| crystal | case | method | quadrupole coupling eQVzz/h of ⁶⁷Zn [MHz] | net spin on the atom (in its Voronoi cell) [electrons] |
|---|---|---|---|---|
| B4 zinc(II) oxide | vacant Zn site, charge +1, spin 3/2, about C3v symmetry, nucleus: Zn with 4 O at 1.91 to 2.00 Å, 3.29 Å from the atom with the most spin, mean of 3 alike | DD-PBE0 on HSE06 geometries | -11.6 | 0.001 |